Computed values

a shorted capacitor of wurtzite Al0.67Sc0.33N (0001) between Ti-ended TiN(111) electrodes, 8 cation planes thick, ordered alloy with zigzag chains of the rarer cation, rock-salt TiN strained to fit the film, abrupt single-domain model, with 2/3 N added for each outermost cation at its top interface, polarized away from the top interface by LDA on r²SCAN+rVV10 geometries (remark: not checked against measurements; the electrode is strained by up to 5.6%; an electrode reconstructed) → out-of-plane electric field in the film (negative if it opposes the polarization) -1.5 MV/cm